Computed values

[r2SCAN] a-GeO (atomic ratio Ge:O = 33.3:66.7), O vacancy (V_O), mean of the individual site values (remark: the same calculation in HSE06 failed its lab check; a learned potential made the glass): double donor level (+1/+2) above E_v = 1.96 eV, donor level (0/+1) above E_v = 1.38 eV, acceptor level (-1/0) above E_v = 4.21 eV, double acceptor level (-2/-1) above E_v = 3.72 eV, transition level (0/+2) above E_v = 1.67 eV, transition level (-2/0) above E_v = 4.09 eV
[HSE06] amorphous Nb2O5, Sc on Nb's site, mean over sites (remark: this method failed its lab check; a learned potential made the glass): acceptor level (-1/0) above E_v = 2.42 eV, acceptor level (-1/0) below E_c = 1.89 eV, double acceptor level (-2/-1) above E_v = 1.14 eV, double acceptor level (-2/-1) below E_c = 3.17 eV, transition level (-2/0) above E_v = 1.78 eV, transition level (-2/0) below E_c = 2.53 eV
[HSE06] amorphous TeO2, Cl on O's site, mean over sites (remark: this method failed its lab check; a learned potential made the glass): donor level (0/+1) above E_v = 2.74 eV, donor level (0/+1) below E_c = 1.18 eV
[r2SCAN] amorphous HfSiO4, Ti on Hf's site, mean over sites (remark: the same calculation in HSE06 failed its lab check; a learned potential made the glass): donor level (0/+1) above E_v = -0.07 eV, acceptor level (-1/0) above E_v = 3.31 eV, double acceptor level (-2/-1) above E_v = 4.66 eV
[HSE06] amorphous La2Si2O7, Pt on Si's site, mean over sites (remark: this method failed its lab check; a learned potential made the glass): triple acceptor level (-3/-2) above E_v = 4.20 eV, triple acceptor level (-3/-2) below E_c = 1.63 eV, transition level (-4/-3) above E_v = 3.58 eV, transition level (-4/-3) below E_c = 2.26 eV, transition level (-2/0) above E_v = 2.24 eV, transition level (-2/0) below E_c = 3.59 eV
[HSE06] amorphous MgAl2O4, interstitial C, mean over sites (remark: this method failed its lab check; a learned potential made the glass): triple donor level (+2/+3) above E_v = 0.81 eV, triple donor level (+2/+3) below E_c = 4.36 eV, double donor level (+1/+2) above E_v = 3.52 eV, double donor level (+1/+2) below E_c = 1.65 eV, donor level (0/+1) above E_v = 3.09 eV, donor level (0/+1) below E_c = 2.09 eV
[r2SCAN] amorphous HfO2, C on O's site, mean over sites (remark: the same calculation in HSE06 failed its lab check; a learned potential made the glass): double donor level (+1/+2) above E_v = 2.05 eV, donor level (0/+1) above E_v = 2.27 eV, acceptor level (-1/0) above E_v = 2.54 eV, double acceptor level (-2/-1) above E_v = 2.48 eV, transition level (0/+2) above E_v = 2.16 eV, transition level (-1/+1) above E_v = 2.41 eV
[HSE06] a-ZrAlO (atomic ratio Zr:Al:O = 18.2:18.2:63.6), Ag incorporated on the Al site (Ag_Al), mean of the individual site values (remark: this method failed its lab check; a learned potential made the glass): transition level (-2/0) above E_v = 2.17 eV, transition level (-2/0) below E_c = 3.10 eV
[HSE06] a-SrTiO (atomic ratio Sr:Ti:O = 20:20:60), N incorporated on the O site (N_O), mean of the individual site values (remark: this method failed its lab check; a learned potential made the glass): donor level (0/+1) above E_v = 2.63 eV, donor level (0/+1) below E_c = 2.18 eV, acceptor level (-1/0) above E_v = 2.05 eV, acceptor level (-1/0) below E_c = 2.76 eV, transition level (-1/+1) above E_v = 2.34 eV, transition level (-1/+1) below E_c = 2.47 eV
[HSE06] a-TaO (atomic ratio Ta:O = 28.6:71.4), F incorporated on the O site (F_O), mean of the individual site values (remark: this method failed its lab check; a learned potential made the glass): donor level (0/+1) above E_v = 4.59 eV, donor level (0/+1) below E_c = 0.30 eV
[HSE06] a-LaO (atomic ratio La:O = 40:60), Cu interstitial (Cuᵢ), mean of the individual site values (remark: this method failed its lab check; a learned potential made the glass): acceptor level (-1/0) above E_v = 3.62 eV, acceptor level (-1/0) below E_c = 1.12 eV, transition level (-1/+1) above E_v = 3.85 eV, transition level (-1/+1) below E_c = 0.89 eV
[HSE06] amorphous Ga2O3, P on O's site, mean over sites (remark: this method failed its lab check; a learned potential made the glass): donor level (0/+1) above E_v = 3.35 eV, donor level (0/+1) below E_c = 0.40 eV, acceptor level (-1/0) above E_v = 2.38 eV, acceptor level (-1/0) below E_c = 1.37 eV, transition level (-1/+1) above E_v = 2.87 eV, transition level (-1/+1) below E_c = 0.88 eV